We ran HISS on In4Al4As5PSb2 in P1 (remark: doubtful: it includes the strain energy of another functional's geometry) and found that its energy relative to the composition-weighted average of In2Al2P3Sb and In2Al2As3Sb in their Cm forms is 1.247 meV atom⁻¹.